| formula | system | method | remark | Zn 1s binding energy shift in the initial-state approximation, relative to the Zn mean in the pristine film [eV] | initial-state zinc 1s core-electron binding energy minus that of the same atom without the defect [eV] |
|---|---|---|---|---|---|
| melt-quenched amorphous InGaZnO4 (quench rate 3 K/ps) | Zn atom (bonded to 5 O; 2.42 Å from the defect) at interstitial H (charge +1; as a hydroxyl; nearest metals Zn at 2.3 Å, Ga at 2.4 Å, Zn at 2.4 Å, In at 2.6 Å and Zn at 2.7 Å) | r2SCAN | not checked against measurements; a learned potential made the glass; without the cell's charged background, about 0.2 eV higher per unit of positive charge; with the core hole its sign may differ | -0.05 | 0.09 |
| amorphous multicomponent oxide with In, Ga and Zn cations in a mole ratio of 1:1:4 | Zn atom (bonded to 4 O; 3.80 Å from the defect) at an O vacancy holding two H (charge 0; as two H on metals; the missing O was bonded to 2 Ga and 1 Zn; nearest metals Zn at 1.9 Å, Ga at 1.9 Å, Ga at 2.1 Å, Ga at 3.0 Å and Ga at 3.1 Å) | r2SCAN | not checked against measurements; a learned potential made the glass; includes a lasting rearrangement of the glass; with the core hole its sign may differ | -0.15 | -0.08 |
| amorphous In-Zn oxide (In:Zn = 1:3) | Zn atom (bonded to 4 O; 2.60 Å from the defect) at interstitial H (charge -1; as H on metal; nearest metals Zn at 1.7 Å, Zn at 1.7 Å, Zn at 2.6 Å, Zn at 2.6 Å and Zn at 2.7 Å) | r2SCAN | not checked against measurements; a learned potential made the glass; usually not the lowest form at this charge; without the cell's charged background, about 0.2 eV higher per unit of positive charge; with the core hole its sign may differ | 0.07 | -0.10 |